{"formula": "bare silicon (001) surface with a 2×1 reconstruction", "case": "band of the Ge-Si stretch of SiH2 bonded to Ge and Si (mixed with the motion of the slab's own bonds; one mode per cell) at the reacting site after the step Si2H6(g) → Si2H5* + H* (at the two atoms of one dimer (bare Si and bare Ge)), 2.4 nm² surface cell", "xc": "r²SCAN+rVV10", "remark": "the product may have lower forms", "band position (harmonic approximation) [cm⁻¹]": 341}
{"formula": "α-cristobalite SiO2(101) with 4.9 single silanols per nm²", "case": "band of the bend of OH bonded to Hf and Si (one mode per cell) at the reacting site after the step O-HfCl3* + H2S → O-HfCl2(SH)* + HCl (earlier: HfCl4 binds at O-H and loses Cl as HCl), 1.6 nm² cell", "xc": "rev-vdW-DF2", "remark": "such values missed their lab check in r2SCAN+rVV10; the product may have lower forms", "band position (harmonic approximation) [cm⁻¹]": 1082}
{"formula": "hydroxylated α-Al2O3(0001), with 15.3 bridging OH per nm²", "case": "band of the Si-H stretch of SiH2 bonded to Cl and O (2 modes per cell) at the reacting site after the step O-H* + SiH2Cl2 → O-SiH2Cl* + HCl, 1.4 nm² cell", "xc": "PBEsol", "remark": "such values missed their lab check in r2SCAN+rVV10; the product may have lower forms", "intensity-weighted centroid of the harmonic frequencies [cm⁻¹]": 2149}
{"formula": "beta-Si₃N₄", "case": "Al_Si-C_Si pair, charge 0, C1 symmetry, local vibrational mode: the 3rd highest of 3, mostly of atoms other than the defect's C, in a phonon gap", "xc": "RPBE at r²SCAN's lattice", "remark": "its lab check passed, but had no case like this; may lie within the host's longitudinal optical band", "harmonic wavenumber ν̃ [cm⁻¹]": 764}
{"formula": "monoclinic HfO2", "sg": "P21/c", "case": "N on O's site next to Y on Hf's site, charge +4, at a 3-fold site of O, C1 symmetry, local vibrational mode: the highest of 3, mainly a stretch of O-N", "xc": "PBEsol at r²SCAN's lattice", "remark": "its lab check passed, but had no case like this", "harmonic wavenumber ν̃ [cm⁻¹]": 1323}